Calculated properties

| compound | symmetry | theory | conduction-band density-of-states effective mass [mₑ] | 300 K effective density of conduction-band states NC [cm^-3] | energy separation to the next conduction band [eV] | effective hole mass [mₑ] | valence-band density-of-states effective mass [mₑ] | effective density of states in the valence band at 300 K [cm^-3] |
|---|---|---|---|---|---|---|---|---|
| melilite-type Be₂O₇SiY₂ | - | r2SCAN | 0.75 | 1.6e+19 | 0.38 | 6.9 | 12 | 9.9e+20 |
| tetragonal NbO₅P | P4/n | r2SCAN | 5.0 | 2.8e+20 | 0.00 | 2.5 | 6.9 | 4.6e+20 |
| Ba7H12At2 | P-6 | r2SCAN | 3.6 | 1.7e+20 | 0.06 | 1.6 | 3.4 | 1.6e+20 |
| monoclinic Ce₂MgN₂Se₂ | C2/m | r2SCAN | 18 | 2e+21 | 0.00 | 0.69 | 0.87 | 2e+19 |